Calculated properties

With r²SCAN+rVV10//rev-vdW-DF2, we obtain for the reaction of 1,3-cyclohexadiene (chd*) to cyclo[CH$_2$CHCHCHCHCH]* + H* on I-covered Mo(110) with 5.3 I per nm² (1.12 nm² cell, chd: 1,3-cyclohexadiene) (remark: the same calculation in rev-vdW-DF2 missed its lab check on clean surfaces' barriers; the layer rearranges into a higher form than its reference, and a lower one may exist) a forward barrier E$_a$,fwd, referenced to the adsorbed reactant of 0.24 eV and a transition-state energy relative to that on the clean surface, both referenced to the gas phase of 2.36 eV.
With PBEsol at r²SCAN's lattice, we obtain for sulfur at the oxygen position next to nitrogen at the oxygen position in monoclinic HfO$_2$ (net charge +1, oxygen site of coordination number 3, defect symmetry C1) a bond length r(N–S) in the defect centre of 1.723 angstrom.